* Mn4LuSi2 (Cmmm, no. 65), double counting: fixed, kelvin: 600: PBEsol+DMFT at 600 K with a fixed double counting percentage of magnetic-ion-derived states at the poorer edge of the DMFT gap Eg, reported as 0 if Eg is zero or set by a wide band 0.0 %